Ta at the Σ11 (113)[11̄0] symmetric tilt grain boundary of fcc Cu, areal solute density 1/0.85 nm⁻² by GGA-PBEsol (remark: only its sign in r2SCAN was checked against measurements) → change in ideal work of separation per segregant atom, Rice-Wang thermodynamic model, segregant at its most favourable site on either fracture surface (negative if embrittling) 0.00 eV
phosphorus at the Σ5 (001) twist grain boundary in body-centered cubic molybdenum, areal solute density 1/0.99 nm⁻² by r²SCAN (remark: only its sign was checked against measurements) → ΔW_sep per solute atom (Rice-Wang), as-cleaved solute site, negative for embrittlement -1.01 eV, change in work of separation per unit area (solute left in its as-cleaved position) -0.16 J/m2